PBEsol on HSE06 geometries predicts that a Sr-on-Hf substitution complexed with a Sr-on-Hf substitution in ferroelectric orthorhombic hafnium(IV) oxide (charge -1, spin 1/2, about C1 symmetry, nucleus: Sr with 8 O at 2.33 to 2.96 Å, part of the defect, 2.33 Å from the atom with the most spin) (remark: the electron may be partly the host's own) has a quadrupole coupling eQVzz/h of ⁸⁷Sr of -80.5 MHz and a net spin on the atom (in its Voronoi cell) of 0.022 electrons.